PBEsol+DMFT gives Co1 Ru1 Zr2 (R3̄m, #166) (remark: not the ground state) a largest screened d-shell local moment in the paramagnetic phase of 0.684 Bohr magnetons, a largest instantaneous d-shell magnetic moment of 1.538 Bohr magnetons and a quasiparticle mass renormalisation of 1.911.